DFT results

Ga on the In site in Mg$_2$NbRh$_4$In in P4/mmm, no. 123 (1 in every 4 substituted) was studied in SG4, where its density of states within about 0.4 eV of the Fermi level equals 0.331 states/eV per atom.
Within rVV10, the As_{S} defect (next to 1 Mo and 2 Re) in ReMo2NbS8 in Pmm2 (1/16 substitution) is found to have a density of states within about 0.4 eV of the Fermi level of 0.323 states/eV per atom.